Formula & System & Functional & Result \\
\hline
Ru(dmbd)(CO)3 adsorbed on Ru(0001) precovered with 7.5 NH per nm² & 1.59 nm² cell, dmbd: 2,3-dimethylbutadiene & rev-vdW-DF2 & net Bader charge on the adsorbate -1.30 e; work function change on adsorption 0.40 eV; highest harmonic wavenumber of the adsorbate 3129 cm-1 \\
thiophene adsorbed on Mo(110), with half a layer of O in threefold hollows (2×1) & molecular adsorption, coverage 0.89 nm⁻² & r2SCAN+rVV10 & net Bader charge on the adsorbate 0.12 e; work function change on adsorption -0.78 eV \\